{"compound": "TaWMo2N4", "space_group": "P3m1", "system": "neutral Mo-on-W antisite, 32-atom cell, from the pure elements", "method": "PBEsol", "defect formation enthalpy ΔHf [eV]": -0.25}